Computed values

| Formula | Space group | System | Method | Remark | Near-Fermi-level density of states (DOS, window half-width ≈ 0.4 eV) [states/eV per atom] |
|---|---|---|---|---|---|
| TaMoS₄ | R3m | antimony at the tantalum position (Sb(Ta)), 1 in 4 | rVV10 | doubtful | 0.250 |